Calculated properties

At the HSE06 on r2SCAN geometries level, an H atom (neighbours Zn at 1.79 Å (which has 3 O), In at 1.86 Å (5 O); nearest O at 2.60 and 2.64 Å) at interstitial H (charge -1; as H on metal; nearest metals Zn at 1.8 Å, In at 1.9 Å, In at 2.8 Å, Ga at 2.8 Å and In at 3.1 Å) in low-density non-crystalline InGaZnO$_4$ (mass density 5.24 g/cm³) (remark: such values missed their lab check, which had only other elements; a learned potential made the glass; usually not the lowest form at this charge) shows a ²H quadrupolar coupling constant (C_Q) of 0.055 MHz and an asymmetry parameter of the nuclear quadrupole interaction of 0.20.